DFT results

Compound	Case	Method	Remark	Isotropic ¹⁷O hyperfine coupling a [MHz]	Axial ¹⁷O hyperfine coupling b (A∥ = a + 2b) [MHz]	Quadrupole coupling eQVzz/h of ¹⁷O [MHz]	Net spin on the atom (in its Voronoi cell) [electrons]
ferroelectric orthorhombic HfO$_2$	oxygen–hafnium divacancy (Va$_\text{O}$–Va$_\text{Hf}$), charge -1, spin 1/2, on the O site with 3 Hf at a mean 2.10 Å, about C1 symmetry, nucleus: O with 3 Hf at 2.06 to 2.21 Å and 1 O at 2.22 Å, 2.22 Å from the atom with the most spin	PBEsol on HSE06 geometries	this charge is never the stable one; the electron may be partly the host's own	-36.9	-48.3	-4.22	0.308
low quartz (O$_2$Si)	substitutional Zn impurity at the Si site, charge -1, spin 1/2, about C2 symmetry, nucleus: O with 2 Si at 1.61 to 1.62 Å, 2.69 Å from the atom with the most spin, mean of 2 alike	PBEsol on HSE06 geometries	-	-0.91	-1.87	-5.08	0.010